Within r2SCAN+U+rVV10, TiUI6 (No. 12) is found to have an average electron effective mass of 2.30 m0.
Within DFT (r2SCAN), La3Pt2Si3 (Cmcm) (remark: metallic, and in good metals electrons carry most of the heat) is found to have a bulk modulus divided by modulus of rigidity of 2.04, a vl of 4.30 km s⁻¹, a shear sound velocity of 2.34 km s⁻¹, a Debye-averaged speed of sound of 2.61 km s⁻¹, a Debye temperature of 272 K and a κph,min of 0.61 W m-1 K-1.
Within r2SCAN shifted to the HSE06 gap, rhombohedral ULu6O12 is found to have an ordinary-ray index of refraction at a wavelength of 589 nm of 2.05 and a n (E ∥ c, λ = 589 nm) of 2.01.
Al5Pt6Mg (No. 12) was studied in DFT (r2SCAN), where its C11 equals 312 GPa, its C12 equals 154 GPa, its C13 equals 137 GPa, its C22 equals 226 GPa, its C23 equals 163 GPa and its C33 equals 244 GPa.
Within DFT (r2SCAN), TcInSr2O6 (No. 14) is found to have a magnetic polarization J of 0.18 T and a spin polarization ratio at the Fermi level of 100 %.
Within DFT (r2SCAN), Pd5Bi2Sb2 (C2/m) is found to have a mean net atomic charge of Pd from Bader analysis of -0.33 e, a mean net atomic charge of Bi from Bader analysis of 0.41 e and a mean net atomic charge of Sb from Bader analysis of 0.41 e.
InPd3Ba2Sb4 (No. 115) was studied in r2SCAN+rVV10, where its shortest Pd–Sb bond length equals 2.68 angstrom, its shortest In–Sb bond length equals 2.88 angstrom and its shortest Ba–Sb bond length equals 3.60 angstrom.
GaSb3Se6 (Cmc21) was studied in r2SCAN+rVV10, where its theoretical lowest direct bandgap including spin-orbit interaction equals 1.06 eV.
Cs2BaInBi2 (Pmc21) was studied in r2SCAN+rVV10, where its mean Cs Bader volume equals 39.9 Å^3, its mean Ba Bader volume equals 31.1 Å^3, its mean In Bader volume equals 33.4 Å^3 and its mean Bi Bader volume equals 53.5 Å^3.
AmAgFr2Cl6 (No. 225) was studied in r2SCAN+rVV10, where its absolute local spin moment on Am including SOC equals 5.55 Bohr magnetons.
In4FeY (No. 63) was studied in DFT (r2SCAN), where its V/N equals 23 Å^3/atom.
Within hybrid DFT (HSE06), MnCaTeO6 (No. 149) is found to have a theoretical band gap of 4.2 eV.